compound; space group; case; method; remark; result
adsorbed WF5 on W(110); -; -; optB88-vdW//rev-vdW-DF2; the same calculation in rev-vdW-DF2 missed its lab check on binding energies; "harmonic free energy of adsorption at 10 Pa (200 °C) -2.36 eV; harmonic free energy of adsorption at 10 Pa (300 °C) -2.05 eV; harmonic free energy of adsorption at 10 Pa (400 °C) -1.74 eV"
bixbyite In2O3; Ia-3; sodium substitutional on indium, substitutional on Wyckoff letter d (multiplicity 24), surrounded by 6 oxygen atoms averaging 2.19 Å away; DD-RSH-CAM; the host's gap may be too wide; "transition level above valence band (+1/0) 2.25 eV; transition level below conduction band (+1/0) 1.43 eV; transition level above valence band (0/-2) 2.39 eV; transition level below conduction band (0/-2) 1.29 eV"
gas-phase reaction AlHMe2 + NH3 → AlMe2(NH2) + H2; -; -; ωB97M(2)//PBE0-D3(BJ); not checked against measurements; reaction enthalpy at 298 K -87.5 kJ/mol
an extra La atom in amorphous SiO2 with one OH group to six Si; -; Fermi level at mid-gap; r2SCAN; "not checked against measurements; the glass is a bond-switching model"; most stable charge state 1 e
AsGa; F-43m; Mn_Ga at the As core of the 30° Shockley partial dislocation, Burgers vector 1/6⟨112⟩, line along ⟨110⟩, glide plane (111), core structure: glide set, with its core atoms paired along the line, one defect per 16.0 Å of line; HSE06 on r2SCAN geometries; the same calculation in r2SCAN missed its lab check in Si; binding energy to the dislocation (positive if they attract, charge 0) 0.69 eV
clean (-111) face of ZrO2 in the monoclinic phase; -; "surface Zr atom (bonded to 6 O, and to N of the adsorbate; 1.2 Å below the adsorbate-free surface's top heavy atom) beside reacted trisilylamine (split into SiH3 (on O) and H6NSi2 (on Zr)), θ = 0.75 nm⁻²"; r2SCAN ΔSCF on r2SCAN+rVV10 geometries; "its lab check passed, but had no case like this; other products may be lower; less sure for a transition metal in a compound"; "core-level Zr 3d5/2 binding-energy shift (relative to the substrate's own line) -0.27 eV; initial-state part of the Zr 3d5/2 shift (relative to the substrate's own line) -0.28 eV; final-state (screening) part of the Zr 3d5/2 shift (relative to the substrate's own line) 0.01 eV"
low-cristobalite SiO2(101) (NH2 coverage: 4.9 nm⁻²); -; band of the rock of NH2 bonded to Si (4 modes per cell) at the reacting site after the step N-H* + HfCl4 → N-HfCl3* + HCl, simulation cell of 1.6 nm²; r2SCAN+rVV10; "such values missed their lab check in r2SCAN+rVV10; one of several forms of this termination; the product may have lower forms; less sure, as it couples to atoms that were held"; "harmonic wavenumber of the band's lowest mode 851 cm-1; harmonic wavenumber of the band's highest mode 884 cm-1"
(Li, Nb) co-doped layered hexagonal GaN with 12.5% Li and 12.5% Nb on the cation sites, layers held flat; -; no applied stress, one SQS realization with cell contents Ga36Li6Nb6N48; r2SCAN+rVV10; -; "mean Bader charge of Ga 1.68 e; mean Bader charge of Nb 2.39 e; mean Bader charge of Li 0.88 e; mean Bader charge of N -1.67 e"
bare Ir(111) slab; -; "surface Ir atom (bonded to 9 Ir, and to Al of the adsorbate; level with the adsorbate-free surface's top heavy atom) beside intact adsorbed AlEt3, θ = 0.98 nm⁻²"; r2SCAN on r2SCAN+rVV10 geometries; partly dissociated, with a bond stretched by over 18%; "Bader charge of Ir (ground state) -0.50 e; Bader charge of Ir (with the core hole, counting its charge) -0.60 e"
gaseous Si(iBu)F3; -; name: trifluoro(isobutyl)silane; PBE0-D3(BJ)//ωB97X-D3(BJ); "not checked against measurements; the ion is at best metastable"; anion vertical detachment energy 1.75 eV
cyclic surface species [CH(SiCl3)CHCHCHCH] on the Si termination of TaSi2(10-12); -; -; detailed balance with unit sticking on rev-vdW-DF2; this method missed its lab check on binding energies; "log10 of the desorption rate constant in s⁻¹ (200 °C) 6.0; log10 of the desorption rate constant in s⁻¹ (300 °C) 8.3; log10 of the desorption rate constant in s⁻¹ (400 °C) 9.9"
two-atom system of uncharged Ne and Os in free space; -; head-on impact, CM-frame energies, lowest electronic state obtained; scalar-relativistic ωB97M-V; "not checked against measurements; lacks spin-orbit coupling, which matters here"; "distance of closest approach (at 1 eV) 2.141 Å; distance of closest approach (at 3 eV) 1.803 Å; distance of closest approach (at 10 eV) 1.479 Å; distance of closest approach (at 30 eV) 1.222 Å; distance of closest approach (at 100 eV) 0.955 Å"
low-density non-crystalline InGaZnO4 (mass density 5.53 g/cm³); -; In atom (bonded to 6 O at 2.08 to 2.55 Å), melt-quench model no. 8, without defects; LAK on r2SCAN geometries; "such values missed their lab check, which had only other elements; a learned potential made the glass"; quadrupole coupling C_Q of ¹¹⁵In -187 MHz
aniline adsorbed on hydroxylated anatase TiO2(001), with 4.7 terminal OH per nm²; -; molecular adsorbate, areal density 0.78 nm⁻²; RPA@PBEsol//r2SCAN+rVV10; "not checked against measurements; the real surface's reconstruction is left out"; adsorption energy (negative if bound) -0.99 eV
zinc-blende ZnS; F-43m; interstitial H next to interstitial H, in its lowest form at each charge; r2SCAN; "the pair may not be bound; not checked against measurements"; "lowest principal value of the elastic dipole (positive if it expands the crystal) (charge +2, Fermi level at the valence band top) 12.8 eV; middle principal value of the elastic dipole (positive if it expands the crystal) (charge +2, Fermi level at the valence band top) 13.2 eV; highest principal value of the elastic dipole (positive if it expands the crystal) (charge +2, Fermi level at the valence band top) 16.1 eV"
amorphous In-Ga-Zn oxide (In:Ga:Zn = 3:2:1); -; "O atom (bonded to 2 In and 1 Ga; 2.78 Å from the defect) at an O vacancy holding two H (charge +2; as one H on metal and a hydroxyl; the missing O was bonded to 2 In, 1 Ga and 1 Zn; nearest metals Ga at 1.9 Å, Zn at 2.4 Å, In at 2.7 Å, In at 3.0 Å and In at 3.7 Å)"; LAK on r2SCAN geometries; "such values missed their lab check; a learned potential made the glass"; quadrupole coupling C_Q of ¹⁷O 4.74 MHz
the reaction CH3C(C)CHC(C)CH3* → CH3C(C)CH* + CH3CC* on Ru(0001) precovered with 9.8 O per nm²; -; 1.02 nm² cell; harmonic transition-state theory on r2SCAN+rVV10//rev-vdW-DF2; "the same calculation in rev-vdW-DF2 missed its lab check on clean surfaces' barriers; the barrier may be too high, as the path starts above the reactants' lowest state"; "log10 of the forward rate constant in s⁻¹ (200 °C) -14.1; log10 of the forward rate constant in s⁻¹ (300 °C) -9.4; log10 of the forward rate constant in s⁻¹ (400 °C) -6.2; log10 of the backward rate constant in s⁻¹ (300 °C, per site at unit coverages) -1.0"
GeCl2 + H2O dissociation channel of the isolated GeCl2(OH2) molecule; -; -; PBE0-D3(BJ)//ωB97X-D3(BJ); not checked against measurements; bond dissociation energy at 0 K 0.55 eV
SiFN(CH3)2* decomposition to SiN(CH3)2* + F* on the Si termination of C49-TiSi2(021) in the a < c < b cell setting; -; -; RPBE//rev-vdW-DF2; not checked against measurements; reaction energy (each species adsorbed separately) -0.21 eV
monoclinic HfO2; -; missing oxygen atom, ground-state configuration in each charge state; r2SCAN; "the supercell may bias an open shell's anisotropy; not checked against measurements"; "slope of the formation energy with tensile biaxial strain in the (001) plane (charge +1, Fermi level at the valence band top) 40 meV/%; slope of the formation energy with tensile strain under uniaxial stress along [100] (charge +1, Fermi level at the valence band top) 35 meV/%"
diamond-cubic Ge; Fd-3m; As migration by the interstitial mechanism, path: the lowest for long-range travel, charge +1; PBEsol; "a rival form or path lies close; the same calculation in r2SCAN missed its lab check"; "migration volume (positive if pressure raises the barrier) -2.6 Å³; slope of the migration barrier with tensile biaxial strain in the (001) plane (minimum over orientations) -44 meV/%; slope of the migration barrier with tensile biaxial strain in the (001) plane (maximum over orientations) 81 meV/%; slope of the migration barrier with tensile strain under uniaxial stress along [110] (minimum over orientations) -71 meV/%; slope of the migration barrier with tensile strain under uniaxial stress along [110] (maximum over orientations) 61 meV/%"
the reaction Pt(CH3)(Cp)* → Pt(Cp)* + CH3* on Si-terminated PtSi(011) (axes b < a < c); -; -; rev-vdW-DF2; the saddle is mainly another motion than the bond's breaking; "Pt-C distance in the transition state (breaking bond) 2.19 Å; magnitude of the transition state's imaginary frequency (rigid slab) 21 cm-1; net Bader charge on the adsorbate in the transition state -1.44 e; zero-point correction to the forward barrier -0.05 eV"
the gas-phase dissociative electron attachment e⁻ + Rh(hfac)(cod) → Rh(cod)⁻ + hfac; -; cod: 1,5-cyclooctadiene, hfac: hexafluoroacetylacetonato; B2GP-PLYP-D3(BJ)//ωB97X-D3(BJ); "not checked against measurements; a ground state's spin is unsure"; thermochemical threshold energy at 0 K 4.68 eV
elementary step NH2* + * → NH* + H* on Mo(321); -; -; optB88-vdW//rev-vdW-DF2; not checked against measurements; reaction energy (each species adsorbed separately) -0.38 eV
aqueous Si(NH2)2-NH in the ring Si(NH2)2NH(SiH2NH)3; -; before any attack on the bond shown by the dash; B3LYP-D4/C-PCM; -; Si-N distance (bond to the leaving group) 1.729 Å
OH-terminated amorphous Al2O3 (7.2 OH nm⁻²); -; "reaction O-H* + WCl5 → O-WCl4* + HCl at a full inhibitor layer of (dimethylamino)trimethylsilane (bound by SiMe3(NMe2) + H* → SiC3H9* + C2H7N; 2.7 per nm²), less one molecule per cell,, A = 1.11 nm², P = 10 Pa"; transition-state theory on r2SCAN+rVV10; "not checked against measurements; an unconfirmed saddle; one patch of a glass that a learned potential made; the slab has a lower form; with estimated vibrations"; "Arrhenius activation energy of the reaction from the adsorbed state (400 °C) 0.30 eV; log10 of the prefactor of the reaction from the adsorbed state in s⁻¹ (400 °C) 13.8; log10 of the rate constant of the reaction from the adsorbed state in s⁻¹ (400 °C) 11.6; log10 of the reverse rate constant in s⁻¹ (400 °C) 8.5; log10 of the reaction probability per collision (400 °C) 0.0"
the reaction MoNCl3* + H* → MoNCl2* + HCl* on Mo/N-terminated β-Mo2N(001); -; -; optB88-vdW//rev-vdW-DF2; "the same calculation in rev-vdW-DF2 missed its lab check; the program warned about an electronic state; only an estimate, as no saddle converged"; activation barrier from the separately adsorbed reactants 2.20 eV
monoclinic Ga2O3; -; interstitial nitrogen, charge -1, on the O site with 3 Ga at 1.84 to 1.94 Å, atom: O with 1 N at 1.44 Å and 2 Ga at 1.98 Å, part of the defect; r2SCAN; -; Bader charge of O (ground state) -0.91 e
Li2MgPb; Fm-3m; -; RPBE + Boltzmann transport with electron-phonon scattering; the same calculation in r2SCAN missed its lab check; "phonon-limited resistivity at 295 K 20.9 μΩ cm; electron mean free path at 295 K, as ρλ over the phonon-limited resistivity 8.29 nm"
gas-phase DI process e⁻ + ReO3(NH2) → 2e⁻ + ReO3⁺ + NH2; -; -; PBE0-D3(BJ)//ωB97X-D3(BJ); not checked against measurements; thermochemical threshold energy at 0 K 14.61 eV
Zr-doped rutile TiO2 (3 Zr replacing Ti in 8 formula units); -; SQS, no configurational averaging, zero stress, space group: Cm; r2SCAN+rVV10; not checked against measurements; "effective coordination number of Zr 5.9; largest displacement of Zr from its ideal site 0.16 Å; largest displacement of O from its ideal site 0.17 Å"
gaseous IrCp(PH3); -; name: (cyclopentadienyl)(phosphine)iridium; ωB97M-V without VV10//ωB97X-D3(BJ); -; dipole moment 1.40 D